First-principles data

Q: What does PET-OMat, anharmonic (SCPH), static frequency at 300 K, on a structure that the potential relaxed and DFT didn't give for LiLaBe4C4 (space group P4/mmm) (temperature: 300)?
A: The static frequency of the lowest optical mode at Γ at 300 K by SCPH in a learned potential is 91 cm⁻¹.

Q: What does PET-MAD, anharmonic (SCPH), static frequency at 300 K, on a structure that the potential relaxed and DFT didn't give for cubic ZrMgF₆ (temperature: 300)?
A: The static frequency of the lowest optical mode at Γ at 300 K by SCPH in a learned potential is 20 cm⁻¹.

Task: estimate the PET-MAD, anharmonic (SCPH), static frequency at 300 K, on a structure that the potential relaxed and DFT didn't result for tetragonal LiSiBO₄ (space group #82) (temperature: 300).
Answer: static frequency of the lowest optical mode at Γ at 300 K by SCPH in a learned potential 253 cm⁻¹

Q: What does PET-OMAD, anharmonic (SCPH), static frequency at 300 K (on a structure that the potential relaxed and DFT didn't) give for rhombohedral AgTlF₄ (space group #166) (temperature: 300)?
A: The static frequency of the lowest optical mode at Γ at 300 K by SCPH in a learned potential is 56 cm⁻¹.

Task: estimate the PET-OMAD, anharmonic (SCPH), static frequency at 300 K (on a structure that the potential relaxed and DFT didn't) result for rhombohedral Ba₂NF (space group #166) (temperature: 300).
Answer: static frequency of the lowest optical mode at Γ at 300 K by SCPH in a learned potential 54 cm⁻¹

Task: estimate the PET-OMAD, anharmonic (SCPH), static frequency at 300 K, on a structure that the potential relaxed and DFT didn't result for cubic HgY₂S₄ (space group #227) (temperature: 300).
Answer: static frequency of the lowest optical mode at Γ at 300 K by SCPH in a learned potential 53 cm⁻¹

Q: What does PET-MAD, anharmonic (SCPH), static frequency at 300 K (on a structure that the potential relaxed and DFT didn't) give for tetragonal AgCsI₂ (space group #119) (temperature: 300)?
A: The static frequency of the lowest optical mode at Γ at 300 K by SCPH in a learned potential is 35 cm⁻¹.

Q: What does PET-MAD, anharmonic (SCPH), static frequency at 300 K, on a structure that the potential relaxed and DFT didn't give for ThOTe (space group P4/nmm) (temperature: 300)?
A: The static frequency of the lowest optical mode at Γ at 300 K by SCPH in a learned potential is 77 cm⁻¹.